Computed values

HSE06 (partly with r2SCAN force constants) + T-matrix run on β-Si3N4 (P6_3/m), As substituting for N (As_N), N Wyckoff position 6h, defect charge +2, As displaced on relaxation, similar to a close interstitial-vacancy pair (remark: not checked against measurements; the defect's scattering is probably a little low; a charged defect's resonance can depend on the cell's size; this method makes the pure crystal's conductivity far too high) finished: lowest phonon scattering resonance frequency (sharp or broad) from phase-shift analysis = 3.1 THz